Calculations on [VO(HO₂)(O₂)(H₂O)₂]⁰(aq) (pentagonal bipyramidal, singlet, ligand bound by 3 O and 1 OH, protonated at coordinated O; ligand, in any protonation state: peroxide) with B3LYP-D4/C-PCM with 12 explicit outer waters (remark: a species may have a lower form) yield an average distance from vanadium to the oxygen donor atoms of the ligand of 1.868 Å, a mean bond length from V to the ligand's OH of 2.023 Å, an average V=O bond length of 1.598 Å, a d_avg(V–OH₂) of 2.231 Å, a H-bond count with outer waters (solute as donor) of 5 and a number of H-bonds accepted from outer-shell waters of 4.